First-principles data

crystal	space group	case	method	remark	result
Pd2CoRuSi8	P2/m, no. 10	-	PBE	-	density of states within about 0.4 eV of the Fermi level 0.293 states/eV per atom
ordered Ta0.5Nb0.5O2	Pmmm, no. 47	-	r2SCAN+rVV10	-	density of states within about 0.4 eV of the Fermi level 0.388 states/eV per atom
VNbO4	Cmmm	spins alternating (001) planes	PBE+U	doubtful	density of states within about 0.4 eV of the Fermi level 0.663 states/eV per atom
Al6Ni5Pd	C2/m, no. 12	+1.5% biaxial strain in the (010) plane, other dimensions held	PBE	-	density of states within about 0.4 eV of the Fermi level 0.423 states/eV per atom
Sn3Zr2Se10	C2/m, no. 12	-	LDA	doubtful	density of states within about 0.4 eV of the Fermi level 0.255 states/eV per atom
V2Nb3TaC6	C2/m, no. 12	+1.6% uniaxial strain along [010]	r2SCAN	-	density of states within about 0.4 eV of the Fermi level 0.410 states/eV per atom
Al4CoLa	Pmma, no. 51	-2.4% uniaxial strain along [001]	SCAN	-	density of states within about 0.4 eV of the Fermi level 0.254 states/eV per atom
Ba4As3	I-43d, no. 220	-4.5% uniaxial strain along [001]	PBE	-	density of states within about 0.4 eV of the Fermi level 0.630 states/eV per atom
Sb2GaAs3	P3m1	-	PBEsol	-	density of states within about 0.4 eV of the Fermi level 0.304 states/eV per atom
NbZrTi2Ge2Si6	C222, no. 21	-1.6% biaxial strain in the (010) plane	r2SCAN	-	density of states within about 0.4 eV of the Fermi level 0.285 states/eV per atom; energy relative to the unstrained cell 7.292 meV/atom; mean in-plane stress, positive in tension -4.933 GPa
Ni7Co2Fe3	Pmmm, no. 47	-3% biaxial strain in the (001) plane, other dimensions held	PBE	-	density of states within about 0.4 eV of the Fermi level 0.800 states/eV per atom; spin polarisation near the Fermi level -51.05 %; largest spin moment on one atom 2.726 μB; energy relative to the unstrained cell 29.80 meV/atom; mean in-plane stress, positive in tension -15.37 GPa
Al6PAs3Sb2	P3m1, no. 156	-	revPBE	-	density of states within about 0.4 eV of the Fermi level 0.329 states/eV per atom
HfTa2N3	P-6m2, no. 187	-	PBEsol	-	density of states within about 0.4 eV of the Fermi level 0.352 states/eV per atom
RuCu2Ti3	Pmmn, no. 59	-	PW91	-	density of states within about 0.4 eV of the Fermi level 0.931 states/eV per atom
IrPtSi2	Pm, no. 6	-	PBEsol	-	density of states within about 0.4 eV of the Fermi level 0.166 states/eV per atom
WZr3Ge3Si5	P2, no. 3	-	PBEsol	-	density of states within about 0.4 eV of the Fermi level 0.287 states/eV per atom